{"compound": "reaction HMe-amd* → Me-amd* + H* on Ni-terminated δ-Ni2Si(100) (axes b < a < c)", "system": "HMe-amd: N,N'-dimethylacetamidine, Me-amd: N,N'-dimethylacetamidinate", "method": "harmonic transition-state theory on r2SCAN+rVV10//rev-vdW-DF2", "remark": "the same calculation in rev-vdW-DF2 missed its lab check on barriers", "log10 of the forward rate constant in s⁻¹ at 200 °C": 5.4, "log10 of the forward rate constant in s⁻¹ at 300 °C": 6.8, "log10 of the forward rate constant in s⁻¹ at 400 °C": 7.8, "log10 of the site-normalized backward rate constant in s⁻¹ at unit coverages, 300 °C": 5.7, "log10 of the reactive sticking coefficient at 300 °C": 0.0}
{"compound": "a-GaZnO (Ga:Zn = 5:1)", "system": "Ga atom (bonded to 5 O; 2.67 Å from the defect) at an O vacancy holding one H (charge -1; as H on metal; the missing O was bonded to 3 Ga; nearest metals Ga at 1.5 Å, Ga at 1.7 Å, Ga at 2.1 Å, Ga at 3.2 Å and Ga at 3.4 Å)", "method": "LAK on r2SCAN geometries", "remark": "such values missed their lab check; a learned potential made the glass; metals trap two of the electrons, and in HSE06 such forms are almost never as stable as charge +1", "⁷¹Ga C_Q [MHz]": 12.9}